DFT results

Sc₇In (Fm-3m, cubic) by DFT-LDA → formation energy per atom -0.12 eV/atom